DFT results

N substituting for O (4-fold site) in BaCaCuBiO5 [P4mm] (1 in 20) was studied in MACE-MPA-0 (machine-learned potential), where its energy of substitution equals 4.28 eV.
monoclinic In<sub>2</sub>La<sub>2</sub>TlRb<sub>3</sub>O<sub>8</sub> [C2/m, no. 12] was studied in hybrid DFT (HSE06), where its calculated E<sub>gap</sub> equals 2.88 eV.
A neutral oxygen vacancy defect (Vac<sub>O</sub>) (site 3 of 3) in monoclinic Cr<sub>2</sub>Si<sub>2</sub>O<sub>7</sub> [C2/m, no. 12] (supercell of 33 atoms) was studied in PBEsol+DMFT (remark: not the ground state), where its highest long-lived on-site d-electron moment in the paramagnetic (PM) phase equals 3.352 Bohr magnetons and its maximum instantaneous local moment of a d shell equals 3.497 Bohr magnetons.
A neutral nickel vacancy defect (Vac<sub>Ni</sub>) in tetragonal NiRu<sub>2</sub>W [P4/mmm, no. 123] (supercell of 32 atoms) was studied in DFT (PBEsol), where its electronic density of states near the Fermi level (within about 0.4 eV) equals 0.779 states/eV per atom.
Y substituting for Hf in Hf3VC4 [Pm-3m] (1 in 12) was studied in PET-OMat-S (machine-learned potential), where its energy of substitution equals 2.27 eV.
A (100)-oriented surface of tetragonal NiIr [I4<sub>1</sub>/amd, no. 141] (slab thickness = 7.3 Å) was studied in DFT (r2SCAN), where its average nearest-neighbour interatomic distance equals 2.515 Å, its film thickness t from the outermost nuclear positions equals 5.399 Å and its shortest nearest-neighbor distance equals 2.501 Å.
Tin substituting for antimony (Sn<sub>Sb</sub>) in tetragonal Ga<sub>2</sub>YSb [P4/mmm, no. 123] (1 out of 8) was studied in DFT (PBEsol), where its energy of substitution equals 0.02 eV.
Within hybrid DFT (HSE06), a neutral yttrium-on-lithium antisite (Y<sub>Li</sub>) in tetragonal yttrium lithium fluoride (LiYF<sub>4</sub>) [I4<sub>1</sub>/a, no. 88] (supercell of 24 atoms) is found to have a mean radial displacement of the defect's first coordination shell (positive outward) of 0.021 Å and a maximum host-atom displacement of 0.897 Å.